Calculated properties

W6Ta8TlSi14N35 (P-6) was studied in r2SCAN, where its bulk modulus equals 98 GPa.

ThAgPO (R-3m) was studied in r2SCAN, where its net moment equals 0.00 μB/atom.

Within the study of doping limits (r2SCAN, against HSE06's band edges), MoY2N4 (Pnma) is found to have a p-type doping limit above the valence-band top of 0.74 eV, a n-type doping limit below the conduction-band bottom of -0.13 eV and a lower doping limit of -0.13 eV.

In7AlP8 (F-43m) was studied in HSE06, where its calculated band gap equals 1.71 eV.

GaBiO3 (Ia-3) was studied in r2SCAN, where its volume equals 13.5 Å³/atom.

Fe8TiO14 (R3) was studied in r2SCAN+U, where its volume equals 10.3 Å³/atom.

the Pt2RhMg2(1 1 0) surface (I4/mmm) was studied in PBEsol, where its surface energy equals 1.66 J/m2.

ordered In0.5Al0.5F2 (P4/mbm) was studied in HSE06, where its energy of formation equals -3.04 eV/atom.